DFT results

r2SCAN+rVV10 gives C12H16ClN5O2S (space group P-1) a 2p-projected electron count per C site in the occupied bands of 2.7, a normalized first moment of the occupied C 2p projected density of states about the VBM of -5.33 eV, a 1s-projected electron count per H site in the occupied bands of 0.6, a normalized first moment of the occupied H 1s projected density of states about the VBM of -5.94 eV, a 2p-projected electron count per O site in the occupied bands of 4.7 and a normalized first moment of the occupied O 2p projected density of states about the VBM of -3.97 eV.
r2SCAN gives LaCrPuO6 (space group P-31c) a nearest-neighbour Cr–O distance of 1.97 angstrom, a nearest-neighbour Pu–O distance of 2.08 angstrom and a nearest-neighbour La–O distance of 2.45 angstrom.
r2SCAN shifted to the HSE06 gap predicts that Li2EuGeSeS3 (space group Cm) has a calculated blueshift of the absorption onset from the bandgap of 0.10 eV, a direct absorption onset at α = 10 μm⁻¹ of 2.92 eV, an absorption coefficient at 589 nm from direct transitions of 0.00 per μm and a photovoltaic efficiency limit of a 0.5 μm film from direct optical transitions of 17.5 %.
r2SCAN predicts that Zr4SiTe2 (space group I4/mcm) has an ε′(633 nm) of 1.1 and an imaginary permittivity ε″ at 633 nm of 19.
r2SCAN+rVV10 gives ordered K0.5Na0.5SH (space group C2/m) an electric field gradient Vzz at K of 1.42 ×10²¹ V/m², a η of the EFG at K of 0.64, an absolute value of eQV_zz/h at the potassium nucleus of 2.07 MHz, a position of the highest-frequency peak in the potassium NQR spectrum of 1.10 MHz, an electric field gradient Vzz at Na of 0.43 ×10²¹ V/m² and a η of the EFG at Na of 0.20.
r2SCAN predicts that Ti2RhAl (space group F-43m) has a reflectance at 450 nm of 52 %, a reflectance at 550 nm of 60 %, a reflectance at 633 nm of 60 % and a reflectance at 650 nm of 59 %.
r2SCAN predicts that BaCu3 (space group R-3m) has a 5p-projected electron count per Ba site in the occupied bands of 6.0, a band center ε_5p − EF of occupied Ba states of -14.06 eV, a 3d-projected electron count per Cu site in the occupied bands of 9.8 and a band center ε_3d − EF of occupied Cu states of -2.90 eV.
r2SCAN predicts that Gd3Mg2Au3In (space group Amm2) has an absolute local spin moment on Gd including SOC of 7.15 μB.